Q: What does transition-state theory on ωB97M-V//r²SCAN+rVV10 give for the reaction [C4H10O3P]* + Ru(tmm)(CO)3 → [C4H10O3P]Ru(tmm)(CO)2* + CO (Ru(tmm)(CO)3 = tricarbonyl(trimethylenemethane)ruthenium) at a full inhibitor layer of butylphosphonic acid (bound by BuPO3H2 + OH* → PC4H10O3* + H2O; 3.4 per nm²), less one molecule per cell, on amorphous SiO₂ with 4.1 OH/nm² (1.45 nm² cell, gas at 10 Pa) (remark: not checked against measurements; one patch of a glass that a learned potential made; the slab has a lower form; with estimated vibrations)?
A: The Arrhenius activation energy of desorption of the gaseous product (250 °C) is 0.25 eV and the log10 of the rate constant of desorption of the gaseous product in s⁻¹ (250 °C) is 12.7.

Q: What does optB88-vdW//rev-vdW-DF2 give for the reaction BHN(CH3)2* → N(CH3)2* + BH* on W(110) (remark: not checked against measurements)?
A: The reaction energy (each species adsorbed separately) is 0.32 eV.

Q: What does r²SCAN + a Boltzmann size-effect model give for Cu₂Cd Laves phase [#194] ((0001) top surface, current along [11-20], single crystal with fully diffuse surfaces) (remark: not checked against measurements; its bulk resistivity comes from a calculation that missed its lab check)?
A: The thin-film resistivity at 295 K (5 nm thick) is 11.7 μΩ cm, the thin-film resistivity at 295 K (10 nm thick) is 9.15 μΩ cm and the thin-film resistivity at 295 K (20 nm thick) is 7.74 μΩ cm.

Q: What does RPBE give for B_Si at the (211) twin boundary in C11b MoSi₂ (one solute atom per 0.85 nm²) (remark: not checked against measurements)?
A: The segregation energy from a substitutional site in bulk MoSi2 (negative if bound) (most stable site) is -1.01 eV.

Q: What does CCSD(T)//ωB97X-D3(BJ) give for the gas-phase dissociative ionization e⁻ + HfCl(OMe) → HfCl⁺ + OCH3 + 2 e⁻ (remark: not checked against measurements; the spin-orbit correction may lower a closed shell slightly too much)?
A: The thermochemical threshold energy at 0 K is 12.53 eV.

Task: estimate the optB88-vdW//r²SCAN+rVV10 result for tetrakis(dimethylamido)hafnium adsorbed on a full inhibitor layer of butanethiol (bound by BuSH → C4H9S* + ½ H2; 5.9 per nm²) on Mo (110), bare (1.54 nm² cell) (remark: not checked against measurements).
Answer: molecular adsorption energy (negative if bound) -0.81 eV

Q: What does r²SCAN+rVV10 give for the reaction Si-O + H2O → Si-OH + H-O of one molecule with one Si-O bond in porous OSG (SiCOH) with CH3/Si = 2/3 (Si₂₇C₁₈O₄₅H₅₄ cell) (at one 1.62 Å bond picked as typical, with the attacked Si bonded to 3 O and 1 C, and the leaving O to 2 Si at an angle of 141° to the bond) (remark: the glass is a bond-switching model)?
A: The zero-point correction to the energy of the molecule beside the bond before it reacts (relative to the free gas and the empty glass) is 0.08 eV, the zero-point correction to the transition-state energy (relative to the free gas and the empty glass) is 0.00 eV and the zero-point correction to the reaction energy (from the free gas and the empty glass) is 0.10 eV.

Task: estimate the r²SCAN+rVV10 result for Ag2 cluster adsorbed on Si(111) with 1 ML H (H to top Si atom ratio of 1:1) (lowest form found, unreacted with the surface) (remark: this method missed its lab check).
Answer: binding energy per atom against isolated adatoms (positive if bound) 0.64 eV, energy to detach one atom as an isolated adatom 1.29 eV, energy per atom relative to the bulk metal 1.90 eV and binding energy per atom against free atoms (positive if bound) 1.27 eV

Task: estimate the r²SCAN+rVV10 result for Ba-doped, O-deficient tetragonal ZrO₂ (P42/nmc) with Ba on 3.12% of cation sites and compensating vacancies on 1.56% of O sites (stress-free, one quasi-random Zr31BaO63 cell).
Answer: volume per cation site 34.02 Å³

Q: What does DFT (PBEsol) give for a 2-atom Ag cluster on Ru(0001), with a full layer of H in fcc hollows (unreacted with the surface) (remark: the same calculation in r2SCAN+rVV10 missed its lab check)?
A: The energy of the heaped or upright form less the flat-lying form is 0.95 eV.

Task: estimate the scalar-relativistic r²SCAN result for an isolated neutral Br–Re atom pair (lowest electronic state found, relative to the separate atoms) (remark: not checked against measurements).
Answer: interaction energy (0.35 Å apart) 8955.3 eV, interaction energy (0.4 Å apart) 6127.7 eV, interaction energy (0.45 Å apart) 4324.0 eV, interaction energy (0.5 Å apart) 3094.7 eV, interaction energy (0.6 Å apart) 1617.7 eV and interaction energy (0.7 Å apart) 906.0 eV

Task: estimate the r²SCAN+rVV10 result for the reaction Si-OH + NH3 → Si-NH2 + H2O of one molecule with one Si-OH bond in amorphous SiO₂ with one OH group per six Si atoms (Si₃₆O₇₅H₆ model) (at one 1.61 Å bond picked for a low transition state, with the attacked Si bonded to 4 O, and the leaving O to 1 H and 1 Si at an angle of 131° to the bond, at the transition state) (remark: the glass is a bond-switching model; other bonds change too; the highest of 2 saddles).
Answer: imaginary wavenumber with the rest of the glass held still 97 cm-1, distance from the attacked Si to the leaving O 2.86 Å, distance from the attacked Si to the molecule's N 1.78 Å, distance from the molecule's N to the transferred H 1.26 Å and distance from the leaving O to the transferred H 1.21 Å